Calculations on hexagonal SiO2 (silica) in P6_322 (biaxial ε_∥ = -1.2%, (0001) plane) with SevenNet-0+D3(BJ) (machine-learned potential) yield an energy difference ΔE with respect to the unstrained lattice of 0.928 meV atom⁻¹ and a mean biaxial stress (tension positive) of -0.805 GPa.